Formula	Space group	Case	Theory	Remark	Result
ordered In₀.₅Ga₀.₅Se	Imma	-	HISS	doubtful: it includes the strain energy of another functional's geometry	energy relative to the P4/mmm order -14.83 meV/atom
GaGe₃Mn₄	R3	biaxial ε∥ = +3.6%, (101̄0) plane	PBEsol+DMFT	-	largest lasting moment of a d shell in the paramagnet 1.871 μB; largest instantaneous moment of a d shell 2.604 μB
Co₃Pd	Pmmn	-	HSE06	-	formation energy -0.21 eV per atom
Pt₃Se	Cmcm	pressurized to 8 GPa	PBEsol	-	density of states within about 0.2 eV of the Fermi level 0.712 states/eV per atom
C₈H₆BrN₃O₂	P1̄	pressurized to 2 GPa	r2SCAN+D3(BJ)	-	lowest optical phonon at the zone centre (negative if imaginary) 53.47 cm⁻¹
Cs₂FeI₆Na	P3̄m1	-	PET-OMat-S (machine-learned potential)	without LO-TO splitting	highest zone-center phonon frequency 202 cm⁻¹
Co₃Fe₅NiPd	Cm	+1.5% strain along [010], no Poisson relaxation	SevenNet-0 (machine-learned potential)	-	energy relative to the unstrained cell 1.721 meV/atom; uniaxial stress, positive in tension 3.105 GPa
Co2SbO6	P-31m	-	r2SCAN	-	volume 9.4 Å³ per atom
CrF₆Ga	P3̄	-	MACE-MPA-0 (machine-learned potential)	-	bulk modulus 37 GPa
PtSi₃TiW	Amm2	-	LDA	-	density of states within about 0.2 eV of the Fermi level 0.587 states/eV per atom
Ga2Al3NP4	R3m	-	PET-MAD-S 1.6 (machine-learned potential)	-	formation energy -0.61 eV per atom
HS₂V	R3m	-	rVV10	-	elastic constant C13 14.88 GPa; elastic constant C33 49.64 GPa; elastic constant C44 11.68 GPa; Poisson's ratio (Hill average) 0.265
SSbY	P4/nmm	-	TASK	-	density of states within about 0.4 eV of the Fermi level 0.058 states/eV per atom
CdMgS₃Zn	P6₃mc	-	PBEsol+U	-	calculated smallest direct gap 1.656 eV
Nb6C	P-31m	on the lattice of Zr6C	PBEsol	-	mean distance to the nearest neighbour 2.198 Å; mean distance from the Nb site to its first shell of neighbours 2.198 Å
Ba₂PdRhSn₄	Amm2	biaxial ε∥ = +1.5%, (100) plane	r2SCAN	-	lattice constant a 7.635 Å; lattice constant b 4.476 Å; lattice constant c 12.96 Å; density 7.187 g/cm³; mean distance to the nearest neighbour 2.937 Å; shortest distance from Pd to its first shell of neighbours 2.778 Å